crystal & case & functional & remark & initial-state Al 2p BE shift vs. the perfect crystal (avg. of 2 atoms, 2.6 Å from defect center) [eV] & Al 2p initial-state CLS (binding-energy scale, perfect-crystal reference) of one atom at a distance of 3.4 Å from the defect centre [eV] & average initial-state Al 2p core-level shift (CLS, binding-energy scale) from pristine bulk for 2 atoms in the shell 4.0 Å from the defect center, lower in value of the shell's 2 environments [eV] & Al 2p BE shift vs. defect-free bulk in the initial-state approximation (single atom 4.0 Å from the defect centre, higher-valued of 2 environments at this distance) [eV] & Al 2p initial-state CLS (binding-energy scale, perfect-crystal reference) of one atom at a distance of 5.2 Å from the defect centre [eV] \\
\hline
aluminum nitride (AlN) & B-Sc pair (B$_{\mathrm{Al}}$–Sc$_{\mathrm{Al}}$), q = 0 & r2SCAN meta-GGA & such values missed their lab check, which had only other elements & 0.04 & 0.06 & 0.04 & 0.09 & 0.21 \\